{"compound": "LiNdSeTe5", "space_group": "Pmmn", "method": "r2SCAN", "charge-current spin polarization Pj (majority spin positive) [%]": 0.00, "minimum plasma energy ħω_p over all directions [eV]": 0.18, "largest principal plasma frequency [eV]": 9.04, "ρλ [10⁻¹⁶ Ω m²]": 14.2, "ρλ along the best axis [10⁻¹⁶ Ω m²]": 9.3, "Fermi velocity (RMS average) [10⁵ m/s]": 14.39}